We ran RPBE//rev-vdW-DF2 on the reaction of adsorbed MoO₂Cl₂ with adsorbed AlH₂ to form adsorbed AlH₂Cl and MoO₂Cl on Mo(110) (remark: close to its periodic image, so may depend on the cell's size; only an estimate, as no saddle converged) and found that its activation barrier from the separately adsorbed reactants is 0.56 eV.
We ran scalar-relativistic PBE0 on the beryllium–sodium neutral-atom pair in isolation (CM-frame energies, classical scattering off the repulsive wall of the lowest electronic state found) (remark: not checked against measurements) and found that its momentum-transfer cross section (at 100 eV) is 1.34 Å², its momentum-transfer cross section (at 300 eV) is 0.656 Å², its momentum-transfer cross section (at 1000 eV) is 0.221 Å² and its momentum-transfer cross section (at 3000 eV) is 0.0694 Å².
When the reaction Ru(EtCp)(dmpd)* + O* → Ru(EtCp)* + CH3C(CH2)CHC(CH3)CH2O* on Ru(0001) (dmpd: 2,4-dimethylpentadienyl) is calculated with optB88-vdW//rev-vdW-DF2 (remark: this method puts whole depositions too far uphill; an adsorbed state has a lower form, perhaps behind a barrier), the reaction energy (each species adsorbed separately) is -1.59 eV.
We ran rev-vdW-DF2 on AlMe2Cl adsorbed on bare β-Mo2N(001) (molecularly adsorbed at 0.69 per nm²) (remark: the surface is metastable, as it has a lower form) and found that its shortest bond from adsorbate Al to surface Mo is 2.71 Å.
We ran DFT (r2SCAN) on the 96 O atoms in amorphous InGaZnO4 of low density (5.24 g/cm³) (defect-free, quenched sample 1) (remark: such values missed their lab check; a learned potential made the glass) and found that its mean size of the quadrupole coupling C_Q of ¹⁷O (over all) is 4.16 MHz, its mean size of the quadrupole coupling C_Q of ¹⁷O (over the 67 bonded to 3 metals) is 4.80 MHz and its mean size of the quadrupole coupling C_Q of ¹⁷O (over the 29 bonded to 4 metals) is 2.67 MHz.
We ran rev-vdW-DF2 on Ir(CH₂CHCH₂)₂* → Ir(CH₂CHCH₂)* + CH₂CHCH₂* on Ir(211) (remark: this method missed its lab check) and found that its activation barrier from the adsorbed reactant is 0.25 eV.
When the reaction O-H* + HfCp(OMe)3 → O-Hf(C5H5)(OMe)2* + MeOH (HfCp(OMe)3 = (cyclopentadienyl)trimethoxohafnium) at a full inhibitor layer of bis(dimethylamino)dimethylsilane (bound by SiMe2(NMe2)2 + H* → SiC4H12N* + C2H7N; 1.7 per nm²) on a-HfO₂ with a surface OH coverage of 6.7 per nm² (supercell area of 1.19 nm²) is calculated with r2SCAN+rVV10 (remark: includes a rearrangement of the surface; one patch of a glass that a learned potential made), the Bader charge of the reacting H atom at the transition state is 0.62 e and the Bader charge of the reacting Hf atom at the transition state is 2.54 e.
When Al on Si's site next to interstitial Fe in diamond cubic Si [Fd-3m] (charge 0, spin 3/2, about Cs symmetry, nucleus: Si with 4 Si at 2.32 to 2.39 Å and 1 Fe at 2.50 Å, 2.5 Å from the atom with the most spin) is calculated with hybrid DFT (HSE06), the net spin on the atom (in its Voronoi cell) is 0.004 electrons, the net s spin on the atom (in its PAW sphere) is -0.002 electrons and the net d spin on the atom (in its PAW sphere) is 0.003 electrons.
When hexagonal TaSi₂ (no grain boundaries, completely diffuse surface scattering, orientation average) is calculated with r2SCAN + a Boltzmann size-effect model (remark: not checked against measurements; its bulk resistivity comes from a calculation that missed its lab check), the square-wire resistivity at 295 K (5 nm wide) is 73.6 μΩ cm, the square-wire resistivity at 295 K (10 nm wide) is 52.6 μΩ cm, the square-wire resistivity at 295 K (20 nm wide) is 41.9 μΩ cm and the square-wire resistivity at 295 K (50 nm wide) is 35.6 μΩ cm.
We ran B3LYP-D4/C-PCM on the first transition state in the aqueous cleavage of the Si-H bond of Si(SiH3)(NH2)(OH)-H (a cluster model of silicon with nitrogen) by HF2⁻ (3 further explicit waters, etchant at 1 mol/L, associative path; at this point: Si-F forms) and found that its Si-H distance (bond to the leaving group) is 1.486 Å, its magnitude of the imaginary frequency is 74 cm-1, its Si-F distance (forming bond) is 2.452 Å and its angle between the forming bond and the bond to the leaving group is 173 degrees.
When N2O adsorbed on amorphous SiO2 with 4.1 Si-CH3 per nm² (coverage 0.69 per nm², intact) is calculated with HSE06-D3//r2SCAN+rVV10 (remark: not checked against measurements; one small patch, and a learned potential made the glass), the adsorption energy (negative if bound) is -0.32 eV.
We ran PBEsol on HSE06 geometries on a germanium atom occupying an aluminum lattice site next to a missing aluminum atom in sapphire (Al₂O₃) (charge +1, spin 3/2, about C3 symmetry, nucleus: O with 3 Al at 1.87 to 1.94 Å, with the most spin, mean of 3 alike) (remark: a state with opposed spins is lower; the ground state is unsure) and found that its isotropic ¹⁷O hyperfine coupling a is -8.64 MHz, its axial ¹⁷O hyperfine coupling b (A∥ = a + 2b) is -31.8 MHz, its quadrupole coupling eQVzz/h of ¹⁷O is -9.38 MHz and its net spin on the atom (in its Voronoi cell) is 0.620 electrons.
When Cu at the Σ9 (221)[1-10] symmetric tilt grain boundary in fcc Rh (one solute atom per 0.87 nm²) is calculated with DFT (r2SCAN) (remark: not checked against measurements; the host has moments that may be an artifact), the free-surface segregation energy from a substitutional site in bulk Rh (negative if bound) (solute at its most stable site on either fracture surface) is -0.59 eV.
We ran transition-state theory on HSE06-D3(BJ)//r2SCAN+rVV10 on the reaction N-Ta(NtBu)(NEt2)2* + NH3 → N-Ta(NtBu)(NH2)(NEt2)* + HNEt2 (co-reactant's ligand exchange; following N-H* + Ta(NtBu)(NEt2)3 → N-Ta(NtBu)(NEt2)2* + HNEt2; the grafted Ta is bonded to one NH of the surface) on β-Si₃N₄ (0001) surface with NH₂ and NH densities of 6.0 and 6.0 nm⁻², respectively (surface supercell of 1.50 nm²) (remark: r2SCAN+rVV10 missed its lab check on barriers) and found that its log10 of the rate constant of crossing the barrier in s⁻¹ (from the adsorbed state, 300 °C) is 5.1 and its log10 of the rate constant of crossing the barrier in s⁻¹ (from the adsorbed state, 400 °C) is 6.4.
We ran PBEsol ΔSCF on r2SCAN+rVV10 geometries on a Cl atom (bonded to Hf, and to W of the surface; one of 3 alike) of intact adsorbed HfCl4 on bare W(110) surface (adsorption density 0.88 nm⁻²) (remark: not checked against measurements) and found that its core-level Cl 2p3/2 binding-energy shift (relative to Cl bonded to Hf in gaseous HfCl4, after adding the adsorbate-free surface's work function) is -2.44 eV.
When the selenium–thallium neutral-atom pair in isolation (CM-frame energies, classical scattering off the repulsive wall of the lowest electronic state found) is calculated with scalar-relativistic ωB97M-V (remark: not checked against measurements), the momentum-transfer cross section (at 100 eV) is 5.05 Å², the momentum-transfer cross section (at 300 eV) is 3.29 Å², the momentum-transfer cross section (at 1000 eV) is 1.89 Å² and the momentum-transfer cross section (at 3000 eV) is 1.03 Å².